Simulation summary

With GGA-PBE, we obtain for TiAl3-type Pd3In a V/N of 16.4 Å^3/atom.